Simulation summary

| Formula | Space group | Theory | E_mix (ref. Cs3PS3 and Cs3PSe3, both R3m) [meV atom⁻¹] |
|---|---|---|---|
| Cs3PSe2S | Cm | HSE06 | -0.682 |